| Compound | Space group | Case | Theory | Remark | Result | experiment |
|---|---|---|---|---|---|---|
| L21 NbRu2Al | - | - | optB86b-vdW | - | lowest optical phonon at the zone centre (negative if imaginary) 200.2 cm⁻¹ | - |
| ZrHfS3Te | P3m1 | -1% biaxial strain in the (0001) plane | rVV10 | - | lowest optical phonon at the zone centre (negative if imaginary) 17.47 cm⁻¹ | - |
| Zr2SSeTe2 | P3m1 | -2% biaxial strain in the (0001) plane | r²SCAN+rVV10 | - | lowest optical phonon at the zone centre (negative if imaginary) 23.80 cm⁻¹ | - |
| HfSn2S5Se | P3m1 | - | rVV10 | - | lowest optical phonon at the zone centre (negative if imaginary) 20.38 cm⁻¹ | - |
| ScSn | Cmcm | - | HSEsol | - | lowest optical phonon at the zone centre (negative if imaginary) 73.81 cm⁻¹ | - |
| Cu2InAlTeSe3 | P1 | - | r2SCAN meta-GGA | - | lowest optical phonon at the zone centre (negative if imaginary) 58.58 cm⁻¹ | - |
| Ga5PBi3Sb | Imm2 | - | DFT (PBEsol) | - | lowest optical phonon at the zone centre (negative if imaginary) 27.60 cm⁻¹ | - |
| FrScS2 | P6_3/mmc | - | SG4 | - | lowest optical phonon at the zone centre (negative if imaginary) 38.01 cm⁻¹; mean electronic relative permittivity 6.424; long-wavelength refractive index (mean over directions) 2.535; birefringence (extraordinary less ordinary index) -0.158 | - |
| BiSCl | P21/m | - | vdW-DF-C09 | - | lowest optical phonon at the zone centre (negative if imaginary) 36.21 cm⁻¹ | - |
| Ru5Ag3 | Amm2 | - | MACE-MPA-0 (machine-learned potential) | - | lowest optical phonon at the zone centre (negative if imaginary) 67.47 cm⁻¹ | - |
| In4Al3Sb3As4 | R3m | on the lattice of In4Ga3Sb3As4 | r2SCAN meta-GGA | - | lowest optical phonon at the zone centre (negative if imaginary) 25.51 cm⁻¹ | - |
| MgZn3S3Se | Amm2 | -3% biaxial strain in the (001) plane | DFT (PBEsol) | - | lowest optical phonon at the zone centre (negative if imaginary) 56.91 cm⁻¹; mean electronic relative permittivity 5.891; long-wavelength refractive index (mean over directions) 2.427 | - |
| Ba2SrCaS4 | P2/m | +0.75% uniaxial strain along [100] | PET-OMAD-S (machine-learned potential) | - | lowest optical phonon at the zone centre (negative if imaginary) 65.44 cm⁻¹ | - |
| Fe3GaAl2 | P4/mmm | - | r2SCAN meta-GGA | doubtful: it relaxed to a cell whose proportions differ from the given one's by over 8% | lowest optical phonon at the zone centre (negative if imaginary) 100.9 cm⁻¹ | - |
| K2Li2SnSe4 | C2/m | - | PET-OMat-S (machine-learned potential) | - | lowest optical phonon at the zone centre (negative if imaginary) 59.51 cm⁻¹ | - |
| tetragonal scheelite BiVO4 | - | +1% uniaxial strain along [001] | r2SCAN meta-GGA | - | lowest optical phonon at the zone centre (negative if imaginary) 51.99 cm⁻¹; mean electronic relative permittivity 6.419; long-wavelength refractive index (mean over directions) 2.534; birefringence (extraordinary less ordinary index) -0.204 | unstrained BiVO4 (phase not stated): refractive index = 2.45 (single crystal, at 670 nm, mean refractive index) |